Calculated properties

| crystal | space group | system | method | remark | isotropic ⁷³Ge hyperfine constant [MHz] | anisotropic ⁷³Ge hyperfine coupling constant b (A∥ = a + 2b) [MHz] |
|---|---|---|---|---|---|---|
| diamond-cubic Ge | Fd-3m | N–Si defect pair (N(Ge)–Si(Ge)), at the measured lattice, charge 0, spin 1/2, about Cs symmetry, nucleus: Ge with 4 Ge at 2.44 to 2.45 Å, 2.44 Å from the atom with the most spin | DD-PBE0 on HSE06 geometries | the isotropic part lacks core polarization | -4.02 | -1.61 |